Computed values

the gas-phase reaction Si(CH3)3(OCH3) + cyclo[NHSiH2NHSiH2] → Si(CH3)3(NHSiH2NHSiH2OCH3) (second reactant: a molecular model of a silazane ring of two Si; surface modeled: silicon nitride) was studied in ωB97X-D3(BJ), where its silicon–oxygen distance across the broken bond in the product equals 3.87 Å, its Mayer bond order between the formerly bonded Si and O atoms in the product equals 0.00, its new Si–N bond length in the product equals 1.74 Å, its MBO of the newly formed Si–N bond in the product equals 1.02, its new Si–O bond length in the product equals 1.65 Å and its MBO of the newly formed Si–O bond in the product equals 1.11.
Within B3LYP-D4/C-PCM, the second intermediate in the aqueous cleavage of the Si-O bond of SiF3-OGe(OH)3 (a cluster model of SiGe's oxide) by water (helped by H3PO4) (3 further explicit waters, etchant at 1 mol/L, associative path; at this point: adduct) is found to have a Si(central)–O(leaving) bond length of 1.719 Å.
Within B3LYP-D4/C-PCM, the first transition state in the aqueous cleavage of the Si-O bond of Si(OSi(OH)3)(OH)2-OSi(OH)3 (a cluster model of SiO2) by OH⁻ (3 further explicit waters, etchant at 1 mol/L, associative path; at this point: Si-O forms and H transfer) is found to have a Si(central)–O(leaving) bond length of 1.662 Å, a magnitude of the imaginary vibrational frequency of 625 cm-1, a length of the forming Si–O bond of 1.974 Å and a ∠(forming bond, bond to LG) of 88 degrees.
Within B3LYP-D4/C-PCM, the intermediate in the aqueous cleavage of the Si-O bond of Si(OH)2-O in the ring Si(OH)2O(Si(OH)2O)3 (a cluster model of SiO2) by OH⁻ (3 further explicit waters, etchant at 1 mol/L, associative path; at this point: adduct) is found to have a Si(central)–O(leaving) bond length of 1.674 Å.
Within B3LYP-D4/C-PCM, the third transition state in the aqueous cleavage of the Si-O bond of Si(OH)2F-OSiH3 (a cluster model of SiO2) by NH2OH (by its O) (3 further explicit waters, etchant at 1 mol/L, associative path; at this point: Si-O breaks) is found to have a Si(central)–O(leaving) bond length of 2.287 Å and a magnitude of the imaginary vibrational frequency of 148 cm-1.
the first transition state in the aqueous cleavage of the Si-O bond of Si(OSiH3)2(CH3)-OSiH3 (a cluster model of a low-k organosilicate) by OH⁻ with N(CH3)4⁺ (3 further explicit waters, etchant at 1 mol/L, its parts already together, associative path; at this point: Si-O forms) was studied in B3LYP-D4/C-PCM, where its Si(central)–O(leaving) bond length equals 1.643 Å, its magnitude of the imaginary vibrational frequency equals 131 cm-1, its length of the forming Si–O bond equals 2.475 Å and its ∠(forming bond, bond to LG) equals 77 degrees.
the second transition state of H3PO4-aided water attack on the SiO2 model cluster Si(OSiH3)2(OCH3)-OSiH3 in aqueous solution (Si–O cleavage pathway) (3 further explicit waters, etchant at 1 mol/L, associative path; at this point: H transfer) was studied in B3LYP-D4/C-PCM, where its Si(central)–O(leaving) bond length equals 1.630 Å and its magnitude of the imaginary vibrational frequency equals 405 cm-1.
Within B3LYP-D4/C-PCM, the intermediate in the aqueous cleavage of the Si-O bond of C8H24O4Si4 (SMILES C[Si]1(C)O[Si](C)(C)O[Si:1](C)(C)[O:2][Si](C)(C)O1, between its mapped atoms) by acid hydrolysis with H3O⁺ (3 further explicit waters, etchant at 1 mol/L, associative path; at this point: adduct) is found to have a Si(central)–O(leaving) bond length of 1.950 Å.